Computed values

- Cd₂MgSeTe₂ (Imm2): DFT-PBEsol incompressibility 42 GPa
- Mg₆TiO₈ (Fm-3m), uniaxially strained by +0.75% along [001]: DFT-r2SCAN lowest optical phonon frequency at Γ (imaginary shown as negative) 192.3 1/cm
- La₂Ru₄ZnSi₃ (P-4m2): r2SCAN+SOC E_f -0.68 eV per atom
- VCr₃B₂ (Fmm2), uniaxially strained by -0.8% along [001]: DFT-PBEsol (remark: without LO-TO splitting) ω_max(Γ) 681 1/cm